Task: estimate the LDA result for Y2S3 (C2/m, no. 12) (at the lattice parameters of Sc2S3).
Answer: calculated band gap 0.77 eV
In experiments on unstrained Y2S3 (monoclinic, P21/m), the band gap is 2.58 eV.

Task: estimate the HSE06 result for ordered Mg0.8Hg0.2O (C2/m, no. 12).
Answer: calculated band gap 2.83 eV

Q: What does MS-B86bl give for Ti2ZnGa (P4/mmm, no. 123)?
A: The calculated band gap is 0.00 eV.

Task: estimate the r2SCAN+SOC result for NiAl4 (R-3m, no. 166).
Answer: calculated band gap 0.00 eV